1. Lu2CO (P4/mmm): r2SCAN energy of formation -1.97 eV per atom
2. ScRh3Ga2 (Cmmm): r2SCAN energy of formation -0.91 eV per atom